DFT results

* As3≡Ga• dangling bond near the HfO<sub>2</sub>/GaAs(110) interface, 1.0 Å into the GaAs from interface 1, the upper (110) face of GaAs against HfO2, total charge 0, reaction: Ga• + H2 → Ga-H + H: r2SCAN (remark: one path at one site in one model; the H2 is bound to the site; the released atom ends up bonded, not free; the products have a lower arrangement; only H's modes are counted; not checked against measurements) zero-point energy correction to the forward activation energy, with hydrogen -0.101 eV, forward-barrier shift from zero-point motion with deuterium -0.072 eV, zero-point energy correction to the reverse barrier for hydrogen -0.077 eV, zero-point contribution to the barrier of the back reaction with deuterium -0.054 eV, ZPE(final state) − ZPE(initial state), H isotope -0.025 eV, ZPE correction to the reaction energy (D) -0.017 eV
* the reaction NH3* → NH2* + H* on Al/Ni-terminated NiAl(110): r2SCAN+rVV10//rev-vdW-DF2 (remark: not checked against measurements) ΔE of reaction with adsorbates at infinite separation 0.07 eV
* unimolecular decomposition Mn(CO)₄⁻ → CO + Mn(CO)₃⁻ in vacuum: ωB97M-V//ωB97X-D3(BJ) (remark: not checked against measurements; the double hybrid and the other functionals disagree; a ground state's spin is unsure; spin-contaminated) 0 K dissociation energy 1.89 eV
* quartz (SiO<sub>2</sub>) (No. 154), Li<sub>i</sub>–V<sub>Si</sub>, charge -2, spin 1/2, about C1 symmetry, nucleus: Si with 4 O at 1.61 to 1.62 Å, 4.21 Å from the atom with the most spin: PBEsol on HSE06 geometries (remark: HSE06, which gave the structure, may spread the hole too far) Voronoi spin population of the atom 0.002 electrons
* supported Mo_5 cluster on a single layer of MoS<sub>2</sub>, lowest in energy among the flat-lying isomers: r2SCAN+rVV10 (remark: the flat form isn't level) shortest Mo-Mo distance in the cluster 2.24 Å, shortest distance to a surface S atom 2.26 Å, Q<sub>Bader</sub> of the cluster 2.12 e, cluster net spin magnetic moment from Hirshfeld analysis 0.1 Bohr magnetons, adhesion energy relative to the free cluster frozen in its supported geometry (positive = bound) 5.62 eV
* wet-etch step in which H<sub>3</sub>PO<sub>4</sub> in water breaks the Si-N bond of the SiCN cluster model Si(NH<sub>2</sub>)<sub>3</sub>-N(CH<sub>3</sub>)<sub>2</sub>, associative attack at 1 molar etchant, with 3 more water molecules included explicitly: r2SCAN-D4/SMD//B3LYP-D4 (remark: this method missed its lab check) Gibbs free energy of the reactant complex relative to the separated reactants at 25 °C -48.2 kJ mol⁻¹, G<sub>rel</sub> of the Si–O bond-forming, H-transfer transition state TS1 (25 °C, zero at separated reactants) -12.4 kJ mol⁻¹, relative Gibbs energy of the intermediate adduct (25 °C, separated reactants taken as zero) -102.8 kJ mol⁻¹, relative free energy of TS2 at 25 °C (Si-N cleavage, separated reactants taken as zero) -54.7 kJ mol⁻¹, free energy of the product complex with respect to the isolated reactants at 25 °C -118.4 kJ mol⁻¹
* bare molybdenum(110) versus amorphous SiO<sub>2</sub>, OH coverage 4.1 nm⁻², initial uptake of MoOCl4 after the inhibitor butylphosphonic acid (100 Pa; a layer with a one-molecule gap in each cell wherever it stays), P<sub>prec</sub> = 10 Pa: transition-state theory on r2SCAN+rVV10 (no better than guessing on published processes) (remark: this method missed its lab check on sticking probabilities; first steps on ideal surfaces, not a film's selectivity; one patch of a glass that a learned potential made; the slab has a lower form; this approach missed its lab check on selectivity; uptake on SiO2 is rough) lg of the substrate-to-substrate uptake rate ratio, Mo(110) divided by SiO<sub>2</sub>, T = 250 °C 8.3
* gaseous SnF2Cl, name: chlorodifluorotin: ωB97X-D3(BJ) vibrational wavenumber in the harmonic approximation (mode 1 out of 6, lowest first) 120 cm^-1, vibrational wavenumber in the harmonic approximation (mode 2 out of 6, lowest first) 149 cm^-1, vibrational wavenumber in the harmonic approximation (mode 3 out of 6, lowest first) 176 cm^-1, vibrational wavenumber in the harmonic approximation (mode 4 out of 6, lowest first) 382 cm^-1, vibrational wavenumber in the harmonic approximation (mode 5 out of 6, lowest first) 624 cm^-1, vibrational wavenumber in the harmonic approximation (mode 6 out of 6, lowest first) 627 cm^-1
* bare AlN(10-10), surface Al atom (bonded to 3 N, and to O of the adsorbate; 0.1 Å above the adsorbate-free surface's top heavy atom) beside reacted H2O (split into OH (on Al) and H (on N)), coverage 1.08 per nm²: r2SCAN+rVV10 (remark: other products may be lower) smallest bond length d(Al–N) 1.89 Å, maximum Al–N bond length 1.91 Å, Al–O(ads) bond length 1.72 Å
* isolated neutral V–Rb atom pair, lowest potential curve found, separated-atom asymptote set to zero: scalar-relativistic PBE0 (remark: not checked against measurements) pair interaction energy at an interatomic distance of 0.25 Å 8973.0 eV, pair interaction energy at an interatomic distance of 0.3 Å 5902.2 eV, pair interaction energy at an interatomic distance of 0.35 Å 4068.9 eV, pair interaction energy at an interatomic distance of 0.4 Å 2780.2 eV, pair interaction energy at an interatomic distance of 0.45 Å 1965.4 eV, pair interaction energy at an interatomic distance of 0.5 Å 1438.3 eV
* native oxide of Co metal (wurtzite CoO(0001) model, 5.7 bridging OH groups per nm²), reaction Ru(EtCp)2 → C14H17Ru* + H* (by C-H scission; Ru(EtCp)2 = bis(ethylcyclopentadienyl)ruthenium) at a full inhibitor layer of aniline (bound by aniline + OH* → C6H6N* + H2O; 3.6 per nm²), supercell area of 1.40 nm²: optB88-vdW//r2SCAN+rVV10 (remark: not checked against measurements; an unconfirmed saddle; this method nearly closes the oxide's gap) transition-state energy relative to the separated reactants 0.77 eV, barrier height measured from the adsorbed state 1.73 eV, transition-state destabilization by the inhibitor (positive if raised), inhibited minus uninhibited surface at their respective best sites 0.80 eV
* substitutional Cl on the O site in amorphous In-Ga-O (In:Ga = 1:5), at an O site with original Ga–O bond lengths of 1.83, 1.95 and 1.95 Å: DD-PBE0 (remark: a learned potential made the glass; not checked against measurements; one site in one model) transition level ε(+1/−1) measured down from the CBM -0.02 eV
* gas-phase dissociative electron attachment e⁻ + Ta(NEt)Br3 → Ta(NEt)Br2⁻ + Br: r2SCAN-D4//ωB97X-D3(BJ) (remark: not checked against measurements; a ground state's spin is unsure) thermochemical threshold E<sub>th</sub>(0 K) 2.92 eV
* Pd atom inserted into amorphous Ta<sub>2</sub>N, seeded in the largest open-volume sites and relaxed, site-averaged: PBEsol on r2SCAN geometries (remark: not checked against measurements; a learned potential made the glass; the glass settled further at some sites) insertion energy relative to bulk Pd -0.67 eV
* amorphous InGaZnO4 of low density (5.53 g/cm³), Ga atom (bonded to 4 O; 3.88 Å from the defect) at an O vacancy holding two H (charge 0; as two H on metals; the missing O was bonded to 3 In and 1 Ga; nearest metals Ga at 1.9 Å, In at 2.3 Å, In at 2.4 Å, In at 2.8 Å and In at 3.6 Å): HSE06 on r2SCAN geometries (remark: such values missed their lab check; a learned potential made the glass; includes a lasting rearrangement of the glass) ⁷¹Ga quadrupolar coupling constant C_Q 21.9 MHz
* OSG (SiCOH) with two methyl groups per three Si atoms (modeled as Si<sub>27</sub>C<sub>18</sub>O<sub>45</sub>H<sub>54</sub>), reaction Si-CH3 + HF → Si-F + CH4 of one molecule with one Si-CH3 bond, for one 1.84 Å Si–C bond selected for low product energy, attacked Si coordinated by 3 O and 1 C, leaving C by 3 H and 1 Si, at 107°, 112° and 113° to the breaking bond: r2SCAN+rVV10 (remark: the glass is a bond-switching model) ΔE<sub>ZPE</sub> (free gas + empty glass → pre-reactive complex) 0.08 eV, zero-point energy (ZPE) contribution to the transition state energy, referenced to the isolated molecule and the empty glass -0.02 eV, ZPE correction to the reaction energy (relative to the free gas and the empty glass, by-product removed to the gas phase) 0.02 eV